[r²SCAN+rVV10] monoclinic titanium(IV) bromide: dNN(Ti–Br) = 2.32 Å
[r2SCAN] Mg3 O2 Sc9 in P-3m1: dNN(Sc–O) = 2.23 Å, dNN(Sc–Mg) = 3.18 Å
[r²SCAN+rVV10] Cl6 Rb1 V1 in C2/m: dNN(V–Cl) = 2.23 Å, dNN(Rb–Cl) = 3.42 Å
[r²SCAN+rVV10] Au3 Bi4 Ce3 in I-43d: dNN(Au–Bi) = 2.89 Å, dNN(Ce–Au) = 3.14 Å
[r2SCAN] W7Mo5 in Cmmm: shortest Mo–Mo distance = 2.73 Å, dNN(W–Mo) = 2.74 Å, shortest W–W distance = 2.74 Å
[r²SCAN+U] CsKPuF6 in P-31c: dNN(Pu–F) = 2.16 Å, dNN(K–F) = 2.66 Å, dNN(Cs–F) = 3.03 Å
[r2SCAN] Cr1 Fe1 Ir6 in P4/mmm: dNN(Cr–Ir) = 2.68 Å, shortest Ir–Ir distance = 2.68 Å, dNN(Fe–Ir) = 2.69 Å
[r2SCAN] AgAu5 in Cmmm: dNN(Ag–Au) = 2.90 Å, shortest Au–Au distance = 2.90 Å
[r²SCAN+rVV10] Ca1 Cl6 K1 Pr1 in P-31c: dNN(Ca–Cl) = 2.73 Å, dNN(Pr–Cl) = 2.77 Å, dNN(K–Cl) = 3.11 Å
[r²SCAN+rVV10] Cs1 S2 Tb1 in P63/mmc: dNN(Tb–S) = 2.78 Å, dNN(Cs–S) = 3.45 Å
[r2SCAN] As2 O1 Ti6 in C2/m: dNN(Ti–O) = 2.11 Å, dNN(Ti–As) = 2.55 Å
[r2SCAN] Mn5Pd4Au in P4/mmm: dNN(Mn–Pd) = 2.71 Å, dNN(Mn–Au) = 2.82 Å